At the r²SCAN level, a Zn atom (bonded to 4 O; 3.58 Å from the defect) at an O vacancy holding one H (charge +1; as H on metal; the missing O was bonded to 1 Ga and 2 Zn; nearest metals Ga at 1.9 Å, Zn at 2.1 Å, Zn at 2.2 Å, Zn at 3.0 Å and Ga at 3.0 Å) in low-density a-InGaZnO₄ (ρ = 5.24 g/cm³) (remark: such values missed their lab check; a learned potential made the glass; includes a lasting rearrangement of the glass) shows a zinc-67 quadrupolar coupling C_Q of -14.9 MHz and an EFG asymmetry parameter η of 0.74. According to HSE06 on r²SCAN geometries, a Zn atom (neighbours O at 1.87, 1.88, 2.07 and 2.21 Å; nearest metal Zn at 2.88 Å; 2.3 Å from the defect) at an O vacancy (charge +2; the missing O was bonded to 1 Ga and 3 Zn; nearest metals Zn at 1.8 Å, Zn at 2.3 Å, Zn at 2.3 Å, Ga at 2.3 Å and Ga at 3.2 Å) in amorphous multicomponent oxide with In, Ga and Zn cations in a mole ratio of 1:1:4 (remark: such values missed their lab check; a learned potential made the glass; includes a lasting rearrangement of the glass) has a zinc-67 quadrupolar coupling C_Q of 34.0 MHz and an EFG asymmetry parameter η of 0.88. According to HSE06 on r²SCAN geometries, a Zn atom (bonded to 4 O; 2.65 Å from the defect) at interstitial H (charge +1; as a hydroxyl; nearest metals Zn at 2.4 Å, Zn at 2.6 Å, Zn at 2.6 Å, Zn at 2.6 Å and Zn at 2.7 Å) in amorphous indium-zinc oxide (1:2 In:Zn) (remark: such values missed their lab check; a learned potential made the glass; the structure isn't a minimum in HSE06) has a zinc-67 quadrupolar coupling C_Q of -10.2 MHz. At the r²SCAN level, a Zn atom (bonded to 3 O; to 4 O without the defect; 2.11 Å from the defect) at an O vacancy (charge 0; the missing O was bonded to 2 In and 2 Zn; nearest metals Zn at 1.6 Å, In at 2.0 Å, Zn at 2.1 Å, In at 2.3 Å and Zn at 3.4 Å) in amorphous indium-zinc oxide (1:1 In:Zn) (remark: such values missed their lab check; a learned potential made the glass; it may ionize in a larger cell; the sign means little, as η is near 1) shows a zinc-67 quadrupolar coupling C_Q of 38.7 MHz and an EFG asymmetry parameter η of 0.99. At the HSE06 on r²SCAN geometries level, a Zn atom (bonded to 4 O; 3.29 Å from the defect) at an O vacancy holding one H (charge +1; as H on metal; the missing O was bonded to 1 Ga and 3 Zn; nearest metals Ga at 1.7 Å, Zn at 2.1 Å, Zn at 2.4 Å, Zn at 2.8 Å and Zn at 3.3 Å) in amorphous multicomponent oxide with In, Ga and Zn cations in a mole ratio of 1:3:6 (remark: such values missed their lab check; a learned potential made the glass) shows a zinc-67 quadrupolar coupling C_Q of 35.0 MHz. According to HSE06 on r²SCAN geometries, a Zn atom (bonded to 4 O at 1.94 to 2.12 Å) in amorphous multicomponent oxide with In, Ga and Zn cations in a mole ratio of 3:1:2 (melt-quench model no. 4, without defects) (remark: such values missed their lab check; a learned potential made the glass) has a zinc-67 quadrupolar coupling C_Q of 18.4 MHz. According to LAK on r²SCAN geometries, a Zn atom (bonded to 3 O; to 4 O without the defect; 1.53 Å from the defect) at an O vacancy holding one H (charge -1; as H on metal; the missing O was bonded to 2 Ga and 1 Zn; nearest metals Ga at 1.4 Å, Zn at 1.5 Å, Ga at 2.1 Å, Zn at 3.1 Å and Ga at 3.3 Å) in amorphous gallium-zinc oxide (2:1 Ga:Zn) (remark: such values missed their lab check; a learned potential made the glass; metals trap two of the electrons, and in HSE06 such forms are almost never as stable as charge +1) has a zinc-67 quadrupolar coupling C_Q of 16.2 MHz. According to LAK on r²SCAN geometries, a Zn atom (bonded to 4 O at 1.91 to 2.03 Å) (the higher in coupling of 2 such) in amorphous multicomponent oxide with In, Ga and Zn cations in a mole ratio of 3:1:1 (melt-quench model no. 1, without defects) (remark: such values missed their lab check; a learned potential made the glass; the sign means little, as η is near 1) has a zinc-67 quadrupolar coupling C_Q of -15.7 MHz. At the HSE06 on r²SCAN geometries level, a Zn atom (bonded to 4 O; 3.94 Å from the defect) at an O vacancy holding two H (charge 0; as two H on metals; the missing O was bonded to 1 In, 1 Ga and 2 Zn; nearest metals Ga at 1.9 Å, Zn at 2.1 Å, Zn at 2.1 Å, In at 2.4 Å and Zn at 3.3 Å) in amorphous multicomponent oxide with In, Ga and Zn cations in a mole ratio of 2:1:3 (remark: such values missed their lab check; a learned potential made the glass) shows a zinc-67 quadrupolar coupling C_Q of 29.2 MHz. At the LAK on r²SCAN geometries level, a Zn atom (bonded to 3 O; 3.23 Å from the defect) at an O vacancy (charge 0; the missing O was bonded to 1 In, 1 Ga and 1 Zn; nearest metals Ga at 1.5 Å, Zn at 1.7 Å, In at 2.4 Å, Zn at 3.2 Å and In at 3.7 Å) in amorphous multicomponent oxide with In, Ga and Zn cations in a mole ratio of 5:1:6 (remark: such values missed their lab check; a learned potential made the glass) shows a zinc-67 quadrupolar coupling C_Q of 52.3 MHz. At the r²SCAN with semicore states level, a Zn atom (bonded to 4 O at 1.86 to 2.10 Å) in amorphous multicomponent oxide with In, Ga and Zn cations in a mole ratio of 5:1:3 (melt-quench model no. 4, without defects) (remark: such values missed their lab check; a learned potential made the glass) shows a zinc-67 quadrupolar coupling C_Q of -28.5 MHz. At the LAK on r²SCAN geometries level, a Zn atom (bonded to 4 O; 3.68 Å from the defect) at an O vacancy (charge 0; the missing O was bonded to 3 In; nearest metals In at 1.6 Å, In at 2.0 Å, In at 2.3 Å, In at 3.6 Å and In at 3.6 Å) in amorphous indium-zinc oxide (2:1 In:Zn) (remark: such values missed their lab check; a learned potential made the glass; it may ionize in a larger cell) shows a zinc-67 quadrupolar coupling C_Q of 25.1 MHz. At the r²SCAN level, a Zn atom (bonded to 4 O; 3.05 Å from the defect) at interstitial H (charge -1; as H on metal; nearest metals Zn at 1.7 Å, In at 2.0 Å, Ga at 2.5 Å, Zn at 3.0 Å and In at 3.1 Å) in amorphous multicomponent oxide with In, Ga and Zn cations in a mole ratio of 4:2:3 (remark: such values missed their lab check; a learned potential made the glass; usually not the lowest form at this charge; includes a lasting rearrangement of the glass) shows a zinc-67 quadrupolar coupling C_Q of -21.2 MHz and an EFG asymmetry parameter η of 0.31. According to r²SCAN with semicore states, a Zn atom (bonded to 5 O at 1.93 to 2.38 Å) in amorphous multicomponent oxide with In, Ga and Zn cations in a mole ratio of 1:3:2 (melt-quench model no. 3, without defects) (remark: such values missed their lab check; a learned potential made the glass) has a zinc-67 quadrupolar coupling C_Q of 17.4 MHz. At the LAK on r²SCAN geometries level, a Zn atom (bonded to 4 O at 1.89 to 2.16 Å) in amorphous Ga-Zn oxide (Ga:Zn = 1:2) (defect-free, quenched sample 1) (remark: such values missed their lab check; a learned potential made the glass) shows a zinc-67 quadrupolar coupling C_Q of -16.9 MHz. According to r²SCAN, a Zn atom (bonded to 4 O; 3.98 Å from the defect) at an O vacancy holding one H (charge -1; as H on metal; the missing O was bonded to 1 In and 3 Zn; nearest metals Zn at 2.0 Å, Zn at 2.1 Å, Zn at 2.4 Å, In at 2.5 Å and Zn at 3.1 Å) in amorphous indium-zinc oxide (1:3 In:Zn) (remark: such values missed their lab check; a learned potential made the glass; it may ionize in a larger cell; metals trap two of the electrons, and in HSE06 such forms are almost never as stable as charge +1; includes a lasting rearrangement of the glass) has a zinc-67 quadrupolar coupling C_Q of 24.3 MHz and an EFG asymmetry parameter η of 0.73.